Simulation summary

Formula & Symmetry & System & Theory & Average distance between the defect C atom and 3 neighboring N atoms [Å] \\
\hline
BN & F-43m & C on B's site next to S on N's site, charge +1, C3v symmetry & PBEsol at r2SCAN's lattice & 1.462 \\